DFT results

Formula  Space group  System  Theory  Remark  Result
Cs3NaTe4  Immm  +0.8% uniaxial strain along [001]  PBEsol  -  volume per atom 47.1 Å3/atom
U3Si  Pm-3m  -  PBEsol+SOC  -  density of states within about 0.2 eV of the Fermi energy 2.192 states/eV per atom; mean magnitude of the group velocity on the Fermi surface 1.491 10⁵ m/s
tetragonal Ag-Tl compound AgTl5  I4/mcm  -  r2SCAN  -  volume per atom 28.8 Å3/atom
tetragonal Fe-Ni-In compound FeNi4In5  P4/mmm  -  r2SCAN  -  density of states within about 0.2 eV of the Fermi energy 0.499 states/eV per atom; largest local magnetic moment (spin contribution) 2.724 μB
tetragonal Ca-Tl-Sn compound Ca5Tl4Sn  P4/mmm  -  HSE06  -  density of states within about 0.2 eV of the Fermi energy 0.442 states/eV per atom
trigonal scandium oxide Sc6O  P-31m  -  r2SCAN+rVV10  doubtful: it includes the strain energy of another functional's geometry  ΔEf -0.93 eV per atom
MnRh2SO8  P2/m  -  r2SCAN  -  ΔEf -1.06 eV per atom
tetragonal Nb-Fe-Co compound Nb10FeCo  I4/mmm  -  vdW-DF2  -  density of states within about 0.4 eV of the Fermi energy 1.105 states/eV per atom; spin polarization around the Fermi energy 3.43 %; largest local magnetic moment (spin contribution) 0.889 μB